the aqueous cleavage of the Ge-Ge bond of Ge(GeH3)(SiH3)(OH)-GeH3 (a cluster model of SiGe) by HF2⁻, 3 further explicit waters, etchant at 1 mol/L, an alternative to the lowest path found, direct path with no adduct; LC-ωPBE-D3(BJ)/SMD//B3LYP-D4 (remark: this method missed its lab check; rough, as a constrained structure stands in for a saddle; ωB97M-V's barriers for Ge and SiGe are far above those from measured etch rates); Gibbs energy barrier at 25 °C (largest rise from the reactants or any minimum reached first): 155.4 kJ/mol
dissociation of adsorbed CH3 into adsorbed CH2 and H on Mo(110); rev-vdW-DF2; C-H distance in the transition state (breaking bond): 1.59 Å; magnitude of the transition state's imaginary frequency (rigid slab): 1093 cm-1; net Bader charge on the adsorbate in the transition state: -0.79 e; zero-point correction to the forward barrier: -0.15 eV
aqueous half-reaction [RuOF4(HF)] + 2 e⁻ ⇌ [RuF5(OH)]²⁻; r2SCAN-D4/SMD//B3LYP-D4 with no outer waters and a literature proton hydration energy (remark: the same calculation in ωB97M-V/SMD missed its lab check; the method's mean absolute error on like measurements is 0.26 V); standard reduction potential vs SHE: 1.62 V
monoclinic CuBr2 (space group C2/m); rev-vdW-DF2 (remark: not checked against measurements; has imaginary modes; open d shells are described poorly without a U); harmonic enthalpy of formation at 298 K (from solid Cu and Br2 gas at 1 bar): -0.496 eV/atom
SiHCH3* → SiCH3* + H* on the Si-terminated NbSi2(10-12) surface; harmonic transition-state theory on optB88-vdW//rev-vdW-DF2 (remark: the same calculation in rev-vdW-DF2 missed its lab check on barriers); log10 of the forward rate constant in s⁻¹ (200 °C): 12.8; log10 of the forward rate constant in s⁻¹ (300 °C): 12.9; log10 of the forward rate constant in s⁻¹ (400 °C): 12.9; log10 of the backward rate constant in s⁻¹ (300 °C, per site at unit coverages): 9.6
pristine Rh(111), ordered monolayer of the thiol C18H38S (R-SH → RS* + ½ H2, R = octadecyl), areal density 4.02 nm⁻², 1-molecule supercell; BEEF-vdW on rev-vdW-DF2 geometries (remark: this kind of calculation missed its lab check; such changes were mostly too negative); change in work function on coating: -1.44 eV
electron-induced cleavage of a free TaCl4(OH) molecule into neutral TaCl4, the OH⁺ fragment ion and 2 outgoing electrons; B2GP-PLYP-D3(BJ)//ωB97X-D3(BJ) (remark: not checked against measurements); thermochemical threshold energy at 0 K: 17.37 eV
a free-standing (100) film of 6 cation layers cut from antipolar orthorhombic (Pbca) HfO2, indexed on a 10.0 × 5.2 × 5.0 Å cell, with 3 H2O taken up on each face per 26 Å² cell; LDA on r2SCAN+rVV10 geometries (remark: not checked against measurements; some molecules are loosely bound and turn easily; sensitive to the arrangement of H); magnitude of the difference between its faces' vacuum levels: 0.00 eV
gaseous RuCl4, name: ruthenium tetrachloride; ωB97M-V//ωB97X-D3(BJ) (remark: not checked against measurements); anion vertical detachment energy: 5.01 eV
Ir self-adatom on fcc Ir(311), unreconstructed surface; RPBE + transition-state theory with r2SCAN vibrations (remark: the same calculation in r2SCAN missed its lab check); log10 of the defect's own diffusion coefficient in cm²/s at 300 °C (along [0-11]): -10.6; log10 of the surface mass-transport diffusivity δD in cm³/s at 100 °C (along [0-11]): -29.0; log10 of the surface mass-transport diffusivity δD in cm³/s at 300 °C (along [0-11]): -22.5; log10 of the surface mass-transport diffusivity δD in cm³/s at 400 °C (along [0-11]): -20.7
Y-doped wurtzite Al0.75Sc0.25N with Y on 8.33% of cation sites, stress-free, one Al32Sc12Y4N48 SQS, homogeneous ferroelectric reversal along the path through the layered-hexagonal nonpolar reference; DFT (PBEsol) (remark: the same calculation in r2SCAN+rVV10 missed its lab check; real films switch at far lower fields); intrinsic coercive field from the path's steepest slope (forward): 12.7 MV/cm; intrinsic coercive field from the path's steepest slope (backward): 11.5 MV/cm
O interstitial in amorphous In-Ga-O (In:Ga = 3:1), site that forms a peroxide in charge state 0, with one O bonded to Ga at 2.04 Å and In at 2.14 Å and the other to In at 2.16, 2.32 and 2.40 Å, E_F at the CBM, relative to ½O2; HSE06 hybrid DFT (remark: a learned potential made the glass; not checked against measurements, and a related check on crystals missed; one site in one model); formation energy (charge 0): 0.96 eV; formation energy (charge -2): 0.03 eV
tetragonal Na3Hg2 (space group P42/mnm), relaxed using the r2SCAN functional; HSE06 hybrid DFT; product ρλ of resistivity and mean free path (constant mean free path, along a): 36.2 ×10⁻¹⁶ Ω m²; product ρλ of resistivity and mean free path (constant mean free path, along c): 17.2 ×10⁻¹⁶ Ω m²; product ρλ of resistivity and mean free path (constant mean free path, from the conductivity's mean over directions): 26.4 ×10⁻¹⁶ Ω m²
the aqueous conversion of [Ba(C3H2O4)(H2O)6] (distorted dodecahedral, singlet, ligand bound by 2 carboxyl O) to [Ba(C3H2O4)(H2O)6] (capped square antiprismatic, singlet, ligand bound by 3 carboxyl O), ligand, in any protonation state: malonate; PBE0-D3(BJ)/SMD//B3LYP-D4 with no outer waters (remark: not checked against measurements); standard Gibbs energy change at 25 °C: 12.5 kJ/mol
amorphous In-Ga-Zn-O (In:Ga:Zn = 1:2:1), Ga atom (bonded to 4 O; 4.00 Å from the defect) at an O vacancy (charge 0; the missing O was bonded to 3 In and 1 Ga; nearest metals In at 1.3 Å, Ga at 2.0 Å, In at 2.4 Å, In at 2.5 Å and Zn at 3.1 Å); LAK on r2SCAN geometries (remark: such values missed their lab check; a learned potential made the glass); quadrupole coupling C_Q of ⁷¹Ga: -25.2 MHz
Co-decorated (11-23)[1-100] symmetric tilt grain boundary in hcp Ru, substituted for Ru, areal solute concentration 1.21 atoms/nm²; PBEsol + Landauer transport (remark: the same calculation in r2SCAN missed its lab check on pure metals' clean boundaries; what a magnetic solute adds depends strongly on the functional; the functionals differ on the solute's moment; may not be converged); specific resistance added to the clean boundary's: -0.011 fΩ m²; specific resistance: 0.637 fΩ m²; mean electron reflection probability: 52.4 %; Landauer conductance per area: 0.8228 ×10¹⁵ S/m²